Simulation summary

Formula & Symmetry & Theory & Result \\
\hline
trigonal BaMnSnF$_{6}$ & P3, No. 143 & r²SCAN+U & minimum Mn–F interatomic distance 2.07 Å; minimum Sn–F interatomic distance 2.21 Å; minimum Ba–F interatomic distance 2.68 Å \\
orthorhombic La$_{2}$IrAg & Pnma, No. 62 & r²SCAN & minimum La–Ir interatomic distance 2.92 Å; minimum Ir–Ag interatomic distance 3.05 Å \\
tetragonal Tl$_{3}$Zn$_{2}$Cl$_{2}$F$_{5}$ & I4/mmm, No. 139 & r²SCAN+rVV10 & minimum Zn–F interatomic distance 1.98 Å; minimum Zn–Cl interatomic distance 2.38 Å; minimum Tl–F interatomic distance 2.89 Å \\
Mg5Au2Bi2 & Cmce & r²SCAN & minimum Mg–Au interatomic distance 2.76 Å; minimum Mg–Bi interatomic distance 3.06 Å \\
orthorhombic V$_{5}$Ru$_{6}$As & Immm, No. 71 & r²SCAN & minimum V–Ru interatomic distance 2.49 Å; minimum Ru–As interatomic distance 2.51 Å \\
tetragonal KLaTe$_{4}$ & P4/nbm, No. 125 & r²SCAN+rVV10 & shortest Te–Te bond length 2.79 Å; minimum La–Te interatomic distance 3.33 Å; minimum K–Te interatomic distance 3.62 Å \\
K2YIO6 & Fm-3m & r²SCAN & minimum I–O interatomic distance 1.88 Å; minimum Y–O interatomic distance 2.23 Å; minimum K–O interatomic distance 2.91 Å \\
Y2Co2In & Immm & r²SCAN & shortest Co–Co bond length 2.20 Å; minimum Co–In interatomic distance 2.77 Å; minimum Y–Co interatomic distance 2.96 Å \\
triclinic Pb$_{8}$Fe$_{3}$F$_{24}$ & P$\bar{1}$, No. 2 & r²SCAN+U & minimum Fe–F interatomic distance 1.93 Å; minimum Pb–F interatomic distance 2.33 Å \\
hexagonal Sc$_{6}$WBi$_{2}$ & P$\bar{6}$2m, No. 189 & r²SCAN & minimum Sc–W interatomic distance 2.75 Å; minimum Sc–Bi interatomic distance 3.03 Å \\
cubic VCoSi & F$\bar{4}$3m, No. 216 & r²SCAN & minimum Co–Si interatomic distance 2.33 Å; minimum V–Co interatomic distance 2.33 Å \\
triclinic CaLaFeSbO$_{6}$ & P1, No. 1 & r²SCAN+U & minimum Sb–O interatomic distance 1.98 Å; minimum Fe–O interatomic distance 2.05 Å; minimum Ca–O interatomic distance 2.34 Å; minimum La–O interatomic distance 2.38 Å \\
rhombohedral Sr$_{2}$Zn$_{15}$In$_{2}$ & R$\bar{3}$m, No. 166 & r²SCAN & shortest Zn–Zn bond length 2.60 Å; shortest In–In bond length 2.80 Å; minimum Sr–In interatomic distance 3.18 Å \\
MgRh2In & P4/mmm & r²SCAN & minimum Mg–Rh interatomic distance 2.73 Å; minimum Rh–In interatomic distance 2.73 Å \\
K2AuSbBr6 & P1 & r²SCAN+rVV10 & minimum Au–Br interatomic distance 2.41 Å; minimum Sb–Br interatomic distance 2.65 Å; minimum K–Br interatomic distance 3.25 Å \\
Cs3NpCl8 & Cc & r²SCAN+U & minimum Np–Cl interatomic distance 2.58 Å; minimum Cs–Cl interatomic distance 3.37 Å \\
triclinic C$_{14}$H$_{18}$BrClN$_{2}$ & P$\bar{1}$, No. 2 & r²SCAN+rVV10 & minimum H–N interatomic distance 1.04 Å; minimum C–H interatomic distance 1.08 Å; shortest C–C bond length 1.33 Å; minimum C–N interatomic distance 1.44 Å; minimum C–Br interatomic distance 1.91 Å; minimum H–Cl interatomic distance 1.97 Å \\
tetragonal AgAuGa$_{4}$ & P4/mmm, No. 123 & r²SCAN & minimum Au–Ga interatomic distance 2.64 Å; minimum Ag–Ga interatomic distance 2.65 Å \\
PuPt5 & F-43m & r²SCAN & shortest Pt–Pt bond length 2.64 Å; minimum Pu–Pt interatomic distance 3.11 Å \\
monoclinic Ca$_{3}$Zn$_{2}$Sn$_{7}$ & P2/m, No. 10 & r²SCAN & minimum Zn–Sn interatomic distance 2.57 Å; minimum Ca–Sn interatomic distance 3.31 Å \\
rhombohedral La$_{2}$MgCo$_{9}$ & R3m, No. 160 & r²SCAN & shortest Co–Co bond length 2.36 Å; minimum Mg–Co interatomic distance 2.94 Å; minimum La–Co interatomic distance 2.96 Å \\
tetragonal Sc$_{2}$CoGa & P4/mmm, No. 123 & r²SCAN & minimum Sc–Co interatomic distance 2.75 Å; minimum Sc–Ga interatomic distance 2.89 Å \\
orthorhombic Sr$_{2}$GaSnS$_{5}$ & Cmc2$_{1}$, No. 36 & r²SCAN & minimum Ga–S interatomic distance 2.23 Å; minimum Sn–S interatomic distance 2.52 Å; minimum Sr–S interatomic distance 2.99 Å \\
cubic PdGa$_{2}$ & Fm$\bar{3}$m, No. 225 & r²SCAN & minimum Pd–Ga interatomic distance 2.56 Å \\
LaPuO2Te & I4mm & r²SCAN & minimum Pu–O interatomic distance 2.34 Å; minimum La–O interatomic distance 2.38 Å; minimum Pu–Te interatomic distance 3.52 Å \\
YbCo2 & Fd-3m & r²SCAN & shortest Co–Co bond length 2.51 Å; minimum Yb–Co interatomic distance 2.95 Å \\
NaAcS2 & I41/amd & r²SCAN+rVV10 & minimum Ac–S interatomic distance 2.98 Å; minimum Na–S interatomic distance 2.98 Å \\
tetragonal BaAg$_{2}$O$_{4}$ & I4$_{1}$/a, No. 88 & r²SCAN & minimum Ag–O interatomic distance 2.00 Å; minimum Ba–O interatomic distance 2.72 Å \\
monoclinic Pd$_{13}$In$_{5}$ & C2/m, No. 12 & r²SCAN & minimum Pd–In interatomic distance 2.68 Å; shortest Pd–Pd bond length 2.77 Å \\
orthorhombic Na$_{2}$TlCl$_{5}$ & Cmcm, No. 63 & r²SCAN+rVV10 & minimum Tl–Cl interatomic distance 2.51 Å; minimum Na–Cl interatomic distance 2.72 Å \\
K3Hg2PaSe6 & C2/m & r²SCAN+rVV10 & minimum Hg–Se interatomic distance 2.52 Å; minimum Pa–Se interatomic distance 2.65 Å; minimum K–Se interatomic distance 3.17 Å \\
orthorhombic La$_{6}$Fe$_{2}$Au & Immm, No. 71 & r²SCAN & shortest Fe–Fe bond length 2.24 Å; minimum La–Fe interatomic distance 2.78 Å; minimum La–Au interatomic distance 3.07 Å \\